Computed values

Within SevenNet-0 (machine-learned potential), KLaTi2O6 [Amm2] is found to have a heat of formation of -3.09 eV per atom.
Within HSE06, In3S4 [C2/m] is found to have a heat of formation of -0.57 eV per atom.
Within HSE06, Pd2Ga3 [P63/mmc] is found to have a heat of formation of -0.56 eV per atom.
CrRu3 [Pm-3m] was studied in PBEsol, where its heat of formation equals 0.10 eV per atom.
Within TM, Co2Cu7Sn3 [P3m1] (remark: doubtful: it includes the strain energy of another functional's geometry) is found to have a heat of formation of 0.00 eV per atom.
Within r2SCAN, InB5AsSb5 [P3m1] is found to have a heat of formation of 0.28 eV per atom.
zinc-blende HgO was studied in PBEsol, where its heat of formation equals -0.25 eV per atom. When HgO (Pnma) is measured, the formation enthalpy is -21.6 kcal/mol (yellow form).
ZnMoCl6 [R-3] was studied in PBEsol, where its heat of formation equals -0.92 eV per atom.
Within PET-OMat-S (machine-learned potential), RuPtNi3Al5 [P4mm] is found to have a heat of formation of -0.73 eV per atom.
Within MACE-MPA-0 (machine-learned potential), Ni3AuSn2Sb [Cm] is found to have a heat of formation of -0.18 eV per atom.
Hf2Mn3Ru [R-3m] was studied in LDA (remark: doubtful), where its heat of formation equals -0.31 eV per atom.
Within r²SCAN+D3(BJ)-ATM, C10H8Cl2CuI2N2 [P-1] is found to have a heat of formation of -0.13 eV per atom.
Within PBEsol, BaPAs [P21/m] is found to have a heat of formation of -0.75 eV per atom.
Within MACE-MPA-0 (machine-learned potential), NaAu5Zn [I-4m2] is found to have a heat of formation of -0.22 eV per atom.
Within vdW-DF3-opt1, Al5N2P2Bi [I-4m2] (remark: doubtful: it includes the strain energy of another functional's geometry) is found to have a heat of formation of -0.56 eV per atom.
TiCo2 [I41/amd] was studied in r2SCAN (remark: doubtful), where its heat of formation equals -0.20 eV per atom.
Within PBEsol, CoNi2In [P4/mmm] is found to have a heat of formation of 0.06 eV per atom.
Zr2Ti2Fe2As3 [P1] was studied in r²SCAN+rVV10 (remark: doubtful: it includes the strain energy of another functional's geometry), where its heat of formation equals -0.72 eV per atom.
Within PBEsol, In2Ga2NSb3 [P3m1] is found to have a heat of formation of 0.26 eV per atom.
Al3SbAs2 [P-3m1] (P-3m1 order with 17% unlike pairs) was studied in SevenNet-0 (machine-learned potential), where its heat of formation equals -0.15 eV per atom.
Within LDA, ordered Cd0.5Zn0.5O [I41/amd] (remark: doubtful: it includes the strain energy of another functional's geometry) is found to have a heat of formation of -1.46 eV per atom.
Within SevenNet-l3i5 (machine-learned potential), Ta4MoSi3 [I4/mcm] is found to have a heat of formation of -0.55 eV per atom.
GdCdGa [P63/mmc] was studied in SevenNet-l3i5 (machine-learned potential), where its heat of formation equals -0.49 eV per atom.
ordered W0.75Mo0.25Se0.5Te1.5 [P3m1] was studied in r²SCAN+rVV10, where its heat of formation equals -0.24 eV per atom.